DFT results

Formula & Symmetry & System & Method & Remark & Result \\
\hline
In2Al3GaP6 & Cm & - & DFT-r2SCAN & - & alloy formation enthalpy from the C2/m parent compounds InGa$_2$P$_3$ and InAl$_2$P$_3$ -4.393 meV/atom \\
CaPt5Sb & P-1 & In substituting for Sb, 1 in 6 & DFT-HSE06 & doubtful: the cells may differ in a second way, such as a distortion that only some of them made, so their differences needn't come from the stated change & mean density of states in a window of roughly ±0.4 eV centred on E$_F$ 0.484 states/eV per atom \\
CuPd$_8$La$_3$ & Cm & neutral vacancy on the La sublattice (V$_{La}$) (next to 4 La and 12 Pd), 36-atom cell, from the pure elements & DFT-r2SCAN & - & ΔE$_f$ 2.56 eV \\
Ni$_3$Pt$_3$FeMn & P$\bar{4}$m2 & Cr incorporated on the Mn sublattice (Cr$_{Mn}$), 1 in 4 & DFT-PBEsol & - & ΔE$_{sub}$ 0.44 eV \\
Ag$_2$ThRb$_2$Se$_4$ & C2/m & - & DSH & - & calculated maximum gap around the Fermi energy 2.478 eV; calculated HOMO-LUMO energy gap ΔE$_{HL}$ 2.478 eV \\
TcKRb$_2$O$_4$ & I$\bar{4}$ & - & WC & doubtful: it includes the strain energy of another functional's geometry & ΔH$_f$ -1.67 eV/atom \\
ZrTaCSn & P$\bar{3}$m1 & (10$\bar{1}$0) surface plane, 11.4 Å film & r²SCAN+D3(BJ) & - & surface energy σ 2.76 J m⁻² \\
Ti$_4$CSb$_2$P & P$\bar{3}$m1 & neutral vacancy on the C sublattice (V$_{C}$), 32-atom cell & DFT-r2SCAN & - & average displacement of first-nearest-neighbor atoms away from the defect site 0.125 Å; greatest distance moved by any host atom 0.129 Å \\
Ga8As5Sb3 & Pmm2 & Ge substituting for As (site 1 of 4), 1 in 10 & SevenNet-0+D3(BJ) (machine-learned potential) & - & ΔE$_{sub}$ 0.72 eV \\
Fe$_4$Mo & I4/m & (101) surface plane, 7.9 Å film & DFT-PBEsol & - & net magnetization 1.72 Bohr magnetons per atom \\
NbW3CN3 & Cm & Sb substituting for W (next to 1 C and 5 N), 1 in 9 & r²SCAN+SOC & doubtful: it includes the strain energy of another functional's geometry & ΔE$_{sub}$ 4.14 eV \\
ordered Hf$_{2.5}$Zr$_{0.5}$CP & Amm2 & - & PET-OMAD-S (machine-learned potential) & - & Hill shear modulus 104.8 GPa; E$_{VRH}$ 260.1 GPa; highest phonon frequency at q = 0 for the cell used in the calculation 637.2 1/cm; alloy formation enthalpy from the Cmcm parent compounds Zr$_3$CP and Hf$_3$CP 9.004 meV/atom; ν$_H$ 0.241; polycrystalline longitudinal elastic wave velocity v$_l$ 5.204 km/s \\